Au2RhZr (I-4m2) by r²SCAN -> colour CIELAB (L*) 80, colour CIELAB (a*) -5, colour CIELAB (b*) 3, colour CIELAB (C*) 6
Sc2SnAs (Cmcm) by r²SCAN -> colour CIELAB (L*) 73, colour CIELAB (a*) 1, colour CIELAB (b*) 3, colour CIELAB (C*) 4